Calculated properties

Crystal & Case & Theory & Spin multiplicity of the lowest electronic state \\
\hline
gaseous Ru(OAc)2⁺ & cation of: bis(acetato)ruthenium & ωB97M-V//ωB97X-D3(BJ) & 4 \\
gaseous W(C6H6)2⁺ & cation of: bis(benzene)tungsten & ωB97M-V//ωB97X-D3(BJ) & 2 \\